Simulation summary

[PET-MAD-S 1.6 (machine-learned potential)] strontium orthosilicate [Fddd, No. 70]: shear modulus (Hill average) = 33.72 GPa, Young's modulus (Hill average) = 90.20 GPa, Poisson's ratio (Hill average) = 0.337, longitudinal speed of sound in a polycrystal = 5.720 km/s, transverse speed of sound in a polycrystal = 2.834 km/s, elastic Debye temperature = 383.1 K
[Stillinger-Weber (force field)] Zn2Cd2SeS2Te [Cm]: shear modulus (Hill average) = 33.88 GPa, Young's modulus (Hill average) = 87.07 GPa, highest zone-centre vibration of the computed cell = 414.8 cm⁻¹, energy of mixing from Zn4SeS2Te and Cd4SeS2Te in the Cm structure = -4.508 meV/atom, Poisson's ratio (Hill average) = 0.285, longitudinal speed of sound in a polycrystal = 4.668 km/s